| formula | space group | case | experiment | theory | remark | result |
|---|---|---|---|---|---|---|
| nickel | - | (111) surface, 18.0 Å thick layer | work function = 5.22 eV (fcc, single crystal, (111) face, thermionic emission) | LDA | - | work function 5.5 eV |
| Ta5WAu2 | P-4m2 | - | - | PET-OMAD-S (machine-learned potential) | - | VRH shear modulus G 59.83 GPa; modulus of elasticity (Hill average) 163.7 GPa; max. Γ phonon freq. (computed cell) 232.9 cm-1; E_mix (ref. W3Au and Ta3Au, both Pm-3n) -1.237 meV/atom; Poisson's ratio (Voigt–Reuss–Hill average) 0.368; longitudinal wave speed c_L in a polycrystal 3.986 km s⁻¹ |
| CoPtCu2 | No. 119 | - | - | MACE-MPA-0 (machine-learned potential) | - | VRH shear modulus G 60.11 GPa; modulus of elasticity (Hill average) 160.7 GPa; C11 199.7 GPa; C12 136.1 GPa; C13 147.6 GPa; C33 224.1 GPa |
| Ni2ZrSnO6 | No. 146 | neutral Zr self-interstitial (Zr_i), 40-atom simulation cell | - | GAM | not the ground state | net magnetic moment of the simulation cell (spin only) 14 μ_B; max. atomic spin moment m_s 1.447 μ_B |
| Co3NiAg2Al15 | No. 8 | - | - | PBEsol | - | calculated density 4.642 g/cm^3; ⟨d_NN⟩ 2.561 angstrom; length of lattice vector a 4.913 angstrom; cell parameter along the b axis 8.512 angstrom; length of lattice vector c 14.74 angstrom; conventional-cell β 96.49 deg |
| Ba2CaS3 | Immm | - | - | LDA | doubtful | electron effective mass m* 0.41 m_e |
| InGa5Se2S4 | No. 8 | nanosheet, thickness of 2 layers | - | rVV10 | - | theoretical VBM–CBM gap 1.2 eV |
| ordered Hg0.5Mg0.5Te | No. 160 | (11-20) surface, 4.6 Å thick layer | - | WC | - | EA 3.3 eV |